Calculated properties

Within optB88-vdW//rev-vdW-DF2, the reaction Mo(CH2CHCH2)4(g) + 2 H2(g) → Mo(s) + 6 C2H4(g) (remark: this method missed its lab check, putting depositions too far uphill) is found to have an electronic reaction energy of 0.66 eV, a reaction free energy with each gas at 1 bar (200 °C) of -2.26 eV, a reaction free energy with each gas at 1 bar (300 °C) of -2.88 eV and a reaction free energy with each gas at 1 bar (400 °C) of -3.47 eV. the reaction RuO4(g) + 4 CO(g) → Ru(s) + 4 CO2(g) was studied in optB88-vdW//rev-vdW-DF2 (remark: this method missed its lab check, putting depositions too far uphill), where its electronic reaction energy equals -9.13 eV, its reaction free energy with each gas at 1 bar (200 °C) equals -7.86 eV, its reaction free energy with each gas at 1 bar (300 °C) equals -7.65 eV and its reaction free energy with each gas at 1 bar (400 °C) equals -7.44 eV.